{"compound": "tetragonal AuCsI3 perovskite", "system": "holes", "method": "HSE06 with spin–orbit coupling", "S at carrier concentration 1e+18 cm⁻³ and T = 600 K [uV/K]": 574, "S at carrier concentration 1e+19 cm⁻³ and T = 600 K [uV/K]": 386, "S at carrier concentration 1e+20 cm⁻³ and T = 600 K [uV/K]": 198, "S at carrier concentration 1e+21 cm⁻³ and T = 600 K [uV/K]": 60}